Computed values

formula	space group	case	method	d(C–C) (most elongated C–C bond, shear strain γ = 0%) [angstrom]
C	P63/mmc	graphitic structure, in shear on (10-10) along [-12-10], other stresses relaxed	r2SCAN+rVV10	1.417